Nb1 O4 Ti1 (I4̄m2), (100) slab, 3.9 Å thick / r²SCAN (remark: doubtful: it includes the strain energy of another functional's geometry) / E_surf 0.70 J m-2
Co1 Fe1 (P2₁/m), (010) slab, 7.9 Å thick / PBEsol / E_surf 2.70 J m-2
O2 Ru1 (I4₁/amd), (110) slab, 4.0 Å thick / PW91 (remark: doubtful: it includes the strain energy of another functional's geometry) / E_surf 1.60 J m-2
zinc-blende InSb (F-43m), (110) surface, 9.4 Å film / r²SCAN+rVV10 (remark: doubtful: it includes the strain energy of another functional's geometry) / E_surf 0.53 J m-2